Simulation summary

- Fe1 Ge1 Pd1 Si1 in P2₁: DFT (PBE) (remark: doubtful) density of states N(E) averaged over approximately EF ± 0.2 eV 0.293 states/eV per atom